First-principles data

InAgSSe (R-3m) (lattice parameters set to YAgSSe values) was studied in r²SCAN, where its density of electronic states g(E) within roughly 0.2 eV on either side of the Fermi level equals 0.233 states/eV per atom.

IrAgCuAl (F-43m) was studied in PBEsol, where its density of electronic states g(E) within roughly 0.2 eV on either side of the Fermi level equals 0.355 states/eV per atom, its mean carrier speed at the Fermi energy equals 7.439 10⁵ m/s, its G_VRH equals 34.06 GPa, its aggregate Young's modulus Y (VRH) equals 96.33 GPa, its elastic stiffness constant C11 equals 189.1 GPa and its elastic stiffness constant C12 equals 186.2 GPa.

Within HSE06, Mo3Al2Cu3 (P-4m2) is found to have a density of electronic states g(E) within roughly 0.2 eV on either side of the Fermi level of 0.429 states/eV per atom.

Within SG4, La2ZnCu (Amm2) is found to have a density of electronic states g(E) within roughly 0.2 eV on either side of the Fermi level of 1.122 states/eV per atom and a mean carrier speed at the Fermi energy of 2.366 10⁵ m/s.

Within r²SCAN, Pt2CuGe (Cmmm) is found to have a density of electronic states g(E) within roughly 0.2 eV on either side of the Fermi level of 0.439 states/eV per atom, a mean carrier speed at the Fermi energy of 5.283 10⁵ m/s, a G_VRH of 32.82 GPa, an aggregate Young's modulus Y (VRH) of 93.29 GPa, a free-carrier plasma energy averaged over all directions of 5.401 eV and a bulk resistivity × MFP, directional mean of 11.41 10⁻¹⁶ Ω m².

TiGaB (P-6m2) (under biaxial strain of +0.5% in the (0001) plane) was studied in PBEsol, where its density of electronic states g(E) within roughly 0.2 eV on either side of the Fermi level equals 0.163 states/eV per atom, its mean carrier speed at the Fermi energy equals 3.184 10⁵ m/s, its strain-induced change in total energy equals 0.840 meV per atom and its half-trace of the in-plane stress tensor (compression negative) equals 2.154 GPa.

Within AM05, TiTa2Ru (Immm) is found to have a density of electronic states g(E) within roughly 0.2 eV on either side of the Fermi level of 0.590 states/eV per atom and a mean carrier speed at the Fermi energy of 5.083 10⁵ m/s.

CdGaF6 (R-3) was studied in LDA, where its density of electronic states g(E) within roughly 0.2 eV on either side of the Fermi level equals 1.212 states/eV per atom.

Within r²SCAN, RaCu2Cl6 (Immm) (remark: doubtful: it relaxed to a cell whose proportions differ from the given one's by over 8%) is found to have a density of electronic states g(E) within roughly 0.2 eV on either side of the Fermi level of 0.327 states/eV per atom.

Within HISS, B11 TiAu (P4/nmm) is found to have a density of electronic states g(E) within roughly 0.2 eV on either side of the Fermi level of 0.357 states/eV per atom and a mean carrier speed at the Fermi energy of 5.857 10⁵ m/s.

Ba2CuAgN (P4/mmm) was studied in WC, where its density of electronic states g(E) within roughly 0.2 eV on either side of the Fermi level equals 0.535 states/eV per atom.

Hf2ZrCN2 (I4mm) was studied in PBEsol, where its density of electronic states g(E) within roughly 0.2 eV on either side of the Fermi level equals 0.243 states/eV per atom, its G_VRH equals 185.0 GPa, its aggregate Young's modulus Y (VRH) equals 450.9 GPa, its elastic stiffness constant C11 equals 510.1 GPa, its elastic stiffness constant C12 equals 191.7 GPa and its elastic stiffness constant C13 equals 112.3 GPa.